## Mg2 O6 Si1 Ti1 in R3, #146
r2SCAN+D3(BJ) results
formation enthalpy: -3.1 eV per atom

## Cu1 Ge1 N4 Sc2 in P$\bar{6}$m2, #187
DFT (PBEsol) results
formation enthalpy: -0.6 eV per atom